According to GW (G₀W₀@r2SCAN), Zn3SSe2 (I-4m2) has a theoretical bandgap energy of 2.84 eV. At the GGA-PBEsol level, Na2LaSbTe4 (P2/m) shows a lowest ω_opt(Γ) (< 0 if imaginary) of 35.53 cm^-1. At the r2SCAN+rVV10 level, the Hf-Au-Cu-In compound HfAuCuIn (F-43m) shows an E_f of -0.32 eV per atom. According to r²SCAN, calcium tungsten oxide (CaWO4) (I4_1/a) (uniaxially strained by +3% along [001], zero transverse strain) has a theoretical smallest direct gap of 4.630 eV.